First-principles data

At the r²SCAN level, Mn2NiRh5B2 (P4/mbm) shows a formation energy of -0.40 eV/atom.
At the r²SCAN level, CaRhPdGe2 (I-4m2) shows a formation energy of -0.77 eV/atom.
At the r2SCAN+U level, Tl3PbCu2F9 (C2) shows a formation energy of -2.04 eV/atom.
According to r²SCAN, CaYAgZn (P4mm) has a formation energy of -0.31 eV/atom.
According to r2SCAN+U, Mn2CrNpO8 (Cmm2) has a formation energy of -2.37 eV/atom.
According to r²SCAN, RbK5F6 (C2/m) has a formation energy of -2.92 eV/atom.
According to r²SCAN, Au4HgP10 (R3m) has a formation energy of -0.05 eV/atom.
At the r²SCAN level, Sr2BiNbO6 (P4mm) shows a formation energy of -2.61 eV/atom.
According to r²SCAN, TmPS (Pnma) has a formation energy of -1.79 eV/atom.
At the r²SCAN level, LaYAgAu (F-43m) shows a formation energy of -0.56 eV/atom.
According to r2SCAN+rVV10, Cs6SF4 (Cmcm) has a formation energy of -2.45 eV/atom.
At the r2SCAN+U+rVV10 level, manganese(IV) oxide (MnO2) (R-3m) shows a formation energy of -1.78 eV/atom. As measured, MnO2 (phase not stated) has a formation enthalpy of -519.7 kJ/mol (298 K).
According to r²SCAN, TiTaMoMn (F-43m) has a formation energy of -0.09 eV/atom.
According to r²SCAN, CaPdPtIn (F-43m) has a formation energy of -0.73 eV/atom.
At the r²SCAN level, GdRhIn2 (Cmcm) shows a formation energy of -0.71 eV/atom.
At the r²SCAN level, FrGaHP3O10 (C2) shows a formation energy of -2.26 eV/atom.